DFT results

Task: estimate the ωB97X-D3(BJ) result for the gas-phase oxidative addition Pt(CH3)2(CO) + Si2H6 → Pt(SiH3)2(CH3)2(CO).
Answer: Hirshfeld atomic charge on platinum in reactant 1 0.26 e, r_Si–Si (reacting bond, reactant 2) 2.33 Å, Mayer bond order of the reacting Si–Si bond in the second reactant 0.95 and Hirshfeld stockholder charge on the Si atom where the second reactant reacts 0.2 e